Simulation summary

Crystal	Space group	System	Theory	Result
SrV₂O₅	Pmmn	start: r²SCAN	DFT (r²SCAN)	starting DFT (r2SCAN) gap for G0W0 1.18 eV
beta-Nb2N	P-31m	(20-21) surface	PBEsol	γ_surf 2.93 J/m²
CaPd₂As	Pnma	-	r2SCAN	magnetic moment 0.00 μB/atom
Gd₂NiP₂	P6₃/mmc	-	r2SCAN	mass density 7.36 g/cm^3; energy relative to competing phases 21 meV atom⁻¹; cohesive energy per atom 5.37 eV atom⁻¹; total DOS at the Fermi energy 0.29 per eV per atom
Nb₃SeS₃	P6₃/m	-	r²SCAN+rVV10	ω_p,a 0.79 eV; ω_p (E ∥ b) 0.79 eV; ω_p,c 2.58 eV; largest plasma energy ħω_p along any direction 2.58 eV
Ta4N5	I4/m	(100) surface	PBEsol	workfunction 3.83 eV
TeSe3O	P1	element: Te	PBEsol, harmonic	lowest Γ-point optical phonon frequency (PBEsol, negative if imaginary) 36 cm^-1; PBEsol wavenumber of the highest mode at q = 0 with no LO-TO correction 544 cm^-1; PBEsol-calculated frequency of the lowest-lying cell-doubling phonon (negative for an unstable mode) -9 cm^-1; ω_max (PBEsol phonons) 650 cm^-1
Cd₃BeSe₄	I4̄2m	-	r2SCAN	mass density 5.42 g/cm^3; energy relative to competing phases 24 meV atom⁻¹; cohesive energy per atom 2.92 eV atom⁻¹
Ni3Sn-type La3Al	P63/mmc	(10-10) surface	r2SCAN	workfunction 2.80 eV
(021̄)-oriented Sr₅Ti₅O₁₃ surface	P1̄	-	r2SCAN	γ_surf 1.16 J/m²
PtGeTe	P213	-	r²SCAN+rVV10	K_0 127 GPa
Hf₅B₆	Cmmm	-	r2SCAN	frequency shift per unit pressure of the highest Gamma-point phonon 4.68 cm⁻¹ per GPa; mode Grüneisen parameter γ_i for the highest zone-centre optical mode 1.35; pressure-induced shift rate of the highest-frequency Raman peak 4.68 cm⁻¹ per GPa; γ_min for Γ-point modes with ω > 50 cm⁻¹ 0.97; B (hydrostatic compression) 213 GPa; ω_max(Γ) without LO-TO splitting 736 cm^-1
Tb₂Ni₃Si₅	Ibam	-	r2SCAN	intrinsic resistivity at 300 K 22.8 uOhm cm
B2 ScRh	Pm-3m	-	r2SCAN	intrinsic resistivity at 300 K 3.6 uOhm cm
silver orthosilicate	P4₂/n	-	G0W0@r²SCAN, with spin-orbit coupling where it matters, at 300 K	electron DOS effective mass (G0W0) 0.80 mₑ
Y₆AlSi₂	P6̄2m	-	r2SCAN	shear modulus 40 GPa; E-modulus 99 GPa